{"formula": "bare Co(0001)", "case": "reaction WF5* → WF4* + F* (further dissociation; following WF6 → WF5* + F*; the grafted W is bonded to five Co of the surface), 0.84 nm² cell", "xc": "r²SCAN+rVV10", "Bader charge of the reacting Co atom at the transition state [e]": -0.34, "Bader charge of the reacting W atom at the transition state [e]": 2.40, "Bader charge of the reacting F atom at the transition state [e]": -0.72}